Simulation summary

LiCrSSe (R3m, rhombohedral), V_S^{0} defect, 28-atom supercell / PBE / net spin moment of the cell: 23 μB / largest spin moment on one atom: 3.071 μB
Li3Al2GaO6 (P31m, trigonal), (10-10)-oriented surface, film thickness 13.9 Å / MACE-MPA-0 (machine-learned potential) / surface energy: 0.98 J/m2